Calculated properties

crystal & symmetry & theory & shear modulus [GPa] & Young modulus [GPa] \\
\hline
Li$_3$Mg$_2$Cu$_3$Ge$_2$Si & Imm2 & r2SCAN+rVV10 & 46 & 114 \\
LuCuTe2 & P3m1 & r²SCAN & 27 & 69 \\
Ba$_3$SnTe$_4$Br$_2$ & Cmc2$_1$ & r²SCAN & 9 & 23 \\
Y$_4$As$_3$Se & I4/mmm & r²SCAN & 58 & 141 \\